Calculated properties

C15H11NO3 (P-1, no. 2) by r2SCAN+rVV10 shifted to the HSE06 gap → refractive index at long wavelengths 1.89, electronic permittivity 3.58, refractive index at 589 nm 1.98, birefringence at long wavelengths 0.632, birefringence at 589 nm 0.783, Abbe number 12
Ti2Cd (I4/mmm) by DFT (r2SCAN) → mean interband ε2 from 800 to 2500 nm 42
InBr2F (C2/m, no. 12) by r2SCAN+rVV10 → electron mass (along b) 0.44 m_e, electron mass (at 2° from the normal to the ab plane) 0.52 m_e, electron mass (at 2° from a) 0.57 m_e
Sr5RhCl5 (C2/m) by r2SCAN+rVV10 → energy above hull 82 meV/atom, cohesive energy 3.98 eV/atom, density 3.39 g/cm³
intermetallic TiCoIn (Cmcm, no. 63) by DFT (r2SCAN) → field gradient Vzz (Ti) 4.79 ×10²¹ V/m², field gradient's asymmetry (Ti) 0.70, quadrupole coupling size (Ti) 28.6 MHz, highest NQR line (Ti) 5.82 MHz, field gradient Vzz (Co) 7.24 ×10²¹ V/m², field gradient's asymmetry (Co) 0.34
Cu2V3W(PO4)6 (P1) by r2SCAN+U → site moments (W) 0.40 μB
C10H15N3O4 (Pc, no. 7) by r2SCAN+rVV10 → mean electron effective mass 4.40 m_e
CeTh2PuS4 (P2/m) by DFT (r2SCAN) → calculated band gap 0.00 eV